At the TASK level, an O dangling bond (backed by one Si) near the interface of SiO2 on Si(001) under 1.5% biaxial compression (5.4 Å into the amorphous SiO2 from interface 1) (remark: one site in one model; shallow levels aren't counted; a nearby site is lower; a lower state of another sort isn't counted) shows a Fermi-level-independent charge state within the band gap of Si of -1 e.